Computed values

When AuAgInSn3 [Pmm2] is calculated with DFT (r2SCAN), the mass per unit volume is 8.610 g/cm^3, the average nearest-neighbor distance is 2.891 angstrom, the average distance between In and its 4 nearest neighbours is 2.890 angstrom and the average distance between Sn and its 4 nearest neighbours is 2.898 angstrom.